Computed values

Calculations on a shorted capacitor of tetragonal (P4mm) BaTiO3 (001) on SrO-ended SrRuO3(001) and under Ag(001) (17 cation planes thick, ending in TiO2, cubic perovskite SrRuO3 and fcc Ag strained to fit the film, abrupt single-domain model, polarized away from the top interface, planes counted from the interface that the polarization points away from) with r2SCAN+rVV10 (remark: not checked against measurements) yield a mean net Bader charge on the cations of cation layer 7 of 2.28 e, a mean net Bader charge on the cations of cation layer 8 of 1.56 e, a mean net Bader charge on the cations of cation layer 9 of 2.28 e, a mean net Bader charge on the cations of cation layer 10 of 1.56 e, a mean net Bader charge on the cations of cation layer 11 of 2.29 e and a mean net Bader charge on the cations of cation layer 12 of 1.56 e.